DFT results

GGA-PBEsol run on HfAs in No. 63, (110) slab, 10.0 Å film finished: E_vac − E_F = 4.34 eV
SevenNet-l3i5 (machine-learned potential) run on ordered Zr₁.₅Ti₁.₅TaN in No. 69 finished: B_0 = 134 GPa